DFT results

[PBE] Pt10AuAlP2 [Pmmm, no. 47], under biaxial strain of +2.25% in the (001) plane, other dimensions fixed: strain energy E_s = 20.24 meV/atom, mean in-plane stress σ_∥ (positive = tensile) = 8.589 GPa
[MACE-MPA-0 (machine-learned potential)] SnGe2SeTe2 [Imm2, no. 44], +1.2% biaxial strain parallel to (001): strain energy E_s = 1.888 meV/atom, mean in-plane stress σ_∥ (positive = tensile) = 0.879 GPa
[PBE] P2TeO8 [Pnnm, no. 58], +1.5% biaxial strain parallel to (001): strain energy E_s = 1.148 meV/atom, mean in-plane stress σ_∥ (positive = tensile) = 1.347 GPa
[MACE-MPA-0+D3(BJ) (machine-learned potential)] In3ScO6 [R3], -1.5% biaxial strain in the (0001) plane: strain energy E_s = 5.479 meV/atom, mean in-plane stress σ_∥ (positive = tensile) = -4.614 GPa